Task: estimate the r2SCAN+SOC result for TaV3WRu (Imm2).
Answer: DOS near EF (about ±0.4 eV) 0.664 states/eV per atom and E_mix (ref. Ta4WRu and V4WRu, both P4/mmm) 37.82 meV/atom

Q: What does PBEsol give for Al2AsIn2N2P (Pmm2)?
A: The DOS near EF (about ±0.4 eV) is 0.216 states/eV per atom, the maximum phonon frequency at Γ (simulation cell) is 591.2 cm^-1 and the E_mix (ref. In4N2PAs and Al4N2PAs, both Pmm2) is 7.915 meV/atom.

Q: What does LDA (VWN) give for Nb2S8SnTi (P-1)?
A: The DOS near EF (about ±0.4 eV) is 0.427 states/eV per atom.

Task: estimate the SG4 result for Ga6N3PAs2 (P31m).
Answer: DOS near EF (about ±0.4 eV) 0.119 states/eV per atom

Q: What does PBEsol give for Fe3N2 (I4/mmm) (+0.75% uniaxial strain along [100]) (remark: not the ground state)?
A: The DOS near EF (about ±0.4 eV) is 1.115 states/eV per atom, the maximum phonon frequency at Γ (simulation cell) is 664.3 cm^-1, the maximum local spin moment is 2.084 μB, the energy difference ΔE with respect to the unstrained lattice is 0.298 meV/atom and the uniaxial tensile stress (negative in compression) is 1.564 GPa.

Q: What does PBEsol give for AgInLa6Zn4 (I4/mmm) (on the lattice of Y6InAgZn4)?
A: The DOS near EF (about ±0.4 eV) is 0.845 states/eV per atom.

Q: What does HSE06 give for Mo9Nb2W (Immm)?
A: The DOS near EF (about ±0.4 eV) is 0.427 states/eV per atom and the maximum phonon frequency at Γ (simulation cell) is 284.1 cm^-1.

Q: What does HSE06 give for Y3SbAsSe (C2)?
A: The DOS near EF (about ±0.4 eV) is 0.259 states/eV per atom and the maximum phonon frequency at Γ (simulation cell) is 218.8 cm^-1.

Q: What does r2SCAN give for Ga2InN2Sb (Imm2)?
A: The DOS near EF (about ±0.4 eV) is 0.176 states/eV per atom and the maximum phonon frequency at Γ (simulation cell) is 713.4 cm^-1.

Task: estimate the r2SCAN+SOC result for MgY2 (P4/mmm).
Answer: DOS near EF (about ±0.4 eV) 1.234 states/eV per atom

Q: What does rVV10 give for Mo2O8W (P-3m1) (-3% biaxial strain in the (0001) plane)?
A: The DOS near EF (about ±0.4 eV) is 0.268 states/eV per atom, the energy difference ΔE with respect to the unstrained lattice is 12.05 meV/atom and the avg. in-plane stress (+ = tension) is -4.078 GPa.

Q: What does r2SCAN give for Y2Sc (Cmcm)?
A: The DOS near EF (about ±0.4 eV) is 1.664 states/eV per atom, the direction-averaged ωp is 3.310 eV and the product of resistivity and electron mean free path, averaged over directions is 11.86 10⁻¹⁶ Ω m².

Q: What does HSE06 give for Mg4PbPt2SnSr2 (Amm2)?
A: The DOS near EF (about ±0.4 eV) is 0.424 states/eV per atom and the maximum phonon frequency at Γ (simulation cell) is 258.6 cm^-1.

Q: What does LDA give for TiFePt2 (Fmmm)?
A: The DOS near EF (about ±0.4 eV) is 0.768 states/eV per atom, the spin polarization near the Fermi level is -44.28 % and the maximum local spin moment is 2.452 μB.

Task: estimate the vdW-DF-cx result for SSeSn6Te4 (P3m1) (on the lattice of Ge6SSeTe4) (remark: doubtful).
Answer: DOS near EF (about ±0.4 eV) 0.170 states/eV per atom

Q: What does r2SCAN give for TiZn (Pmma) (on the lattice of TiAl)?
A: The DOS near EF (about ±0.4 eV) is 0.905 states/eV per atom, the direction-averaged ωp is 3.459 eV and the product of resistivity and electron mean free path, averaged over directions is 13.01 10⁻¹⁶ Ω m².

Q: What does r2SCAN give for Rh9Ta2Zr (P-3m1) (+1% uniaxial strain along [11-20])?
A: The DOS near EF (about ±0.4 eV) is 0.638 states/eV per atom, the energy difference ΔE with respect to the unstrained lattice is 1.775 meV/atom and the uniaxial tensile stress (negative in compression) is 3.817 GPa.

Task: estimate the r2SCAN result for Ge4Sc3Y (Cm).
Answer: DOS near EF (about ±0.4 eV) 0.479 states/eV per atom, maximum phonon frequency at Γ (simulation cell) 252.3 cm^-1 and E_mix (ref. ScGe and YGe, both Cmcm) 25.79 meV/atom

Task: estimate the vdW-DF2 result for GeVZr (P4/nmm).
Answer: DOS near EF (about ±0.4 eV) 0.577 states/eV per atom

Q: What does r2SCAN give for Be3Fe (P4/mmm) (-1.6% uniaxial strain along [110]) (remark: not the ground state)?
A: The DOS near EF (about ±0.4 eV) is 0.353 states/eV per atom, the maximum phonon frequency at Γ (simulation cell) is 620.2 cm^-1, the maximum local spin moment is 1.675 μB, the energy difference ΔE with respect to the unstrained lattice is 1.764 meV/atom and the uniaxial tensile stress (negative in compression) is -4.078 GPa.

Task: estimate the HSE06 result for La3Y2LuSe3S3 (Cm).
Answer: DOS near EF (about ±0.4 eV) 0.346 states/eV per atom and E_mix (ref. LaYSeS and LaLuSeS, both R3m) 0.896 meV/atom

Task: estimate the rev-vdW-DF2 result for AuLa2 (Immm).
Answer: DOS near EF (about ±0.4 eV) 1.550 states/eV per atom

Q: What does PBEsol give for CoInO4 (P21/c)?
A: The DOS near EF (about ±0.4 eV) is 0.506 states/eV per atom, the spin polarization near the Fermi level is -60.08 %, the maximum phonon frequency at Γ (simulation cell) is 683.3 cm^-1 and the maximum local spin moment is 0.994 μB.

Q: What does PBEsol give for AlGaSc6Si4 (C2/m)?
A: The DOS near EF (about ±0.4 eV) is 0.554 states/eV per atom.

Task: estimate the r2SCAN result for HfZr2Ag (Cmmm).
Answer: DOS near EF (about ±0.4 eV) 0.821 states/eV per atom

Task: estimate the rMS-RPBEl result for AsCuMg (P4/nmm).
Answer: DOS near EF (about ±0.4 eV) 0.069 states/eV per atom

Q: What does r2SCAN give for Ag3Si (C2/m)?
A: The DOS near EF (about ±0.4 eV) is 0.321 states/eV per atom.

Q: What does LDA give for Cu2GaMg (C2/m)?
A: The DOS near EF (about ±0.4 eV) is 0.262 states/eV per atom.

Q: What does PBEsol give for FeNi10Pt (C2/m) (-1.6% uniaxial strain along [010])?
A: The DOS near EF (about ±0.4 eV) is 1.267 states/eV per atom, the spin polarization near the Fermi level is -57.25 %, the maximum local spin moment is 2.921 μB, the energy difference ΔE with respect to the unstrained lattice is 1.478 meV/atom and the uniaxial tensile stress (negative in compression) is -2.656 GPa.

Task: estimate the r2SCAN+rVV10 result for ZrPt6Si4 (P-6m2) (remark: doubtful: the average over energy may be far from the value at the Fermi level itself, and can even change the other way).
Answer: DOS near EF (about ±0.4 eV) 0.319 states/eV per atom

Q: What does BEEF-vdW give for Rh5Au4 (I4/mmm)?
A: The DOS near EF (about ±0.4 eV) is 1.597 states/eV per atom.

Task: estimate the rVV10 result for Hf3STe4Se (P1).
Answer: DOS near EF (about ±0.4 eV) 0.201 states/eV per atom and E_mix (ref. Hf3SSe5 and Hf3STe5, both R3) 4.238 meV/atom